DFT results

Within r2SCAN, La1 O4 P1 (Pnma, orthorhombic) is found to have an average Bader charge of La of 2.32 e, an average Bader charge of P of 3.88 e and an average Bader charge of O of -1.55 e.